Simulation summary

N trapped at a vacancy of Ru in RuTi [Pm-3m] was studied in PBEsol on rescaled r2SCAN geometries (remark: not checked against measurements), where its log₁₀ cv for 50% N trapping at 100 °C (cv in vacancies per host atom) equals -23.4, its log₁₀ cv for 50% N trapping at 400 °C (cv in vacancies per host atom) equals -13.1 and its log₁₀ cv for 50% N trapping at 800 °C (cv in vacancies per host atom) equals -8.4.